Computed values

Calculations on yttrium scandium aluminum nitride (YSc2AlN4) in P1 (ordering with P1 symmetry, 50% of pairs unlike) with SCAN (remark: doubtful: it includes the strain energy of another functional's geometry) yield an energy relative to the Cm order with 54% unlike pairs of 14.18 meV/atom.
With DFT-PBEsol, we obtain for GaAlB2N4 in Cm (Cm order with 46% unlike pairs) an energy relative to the Cm order with 54% unlike pairs of 50.55 meV/atom.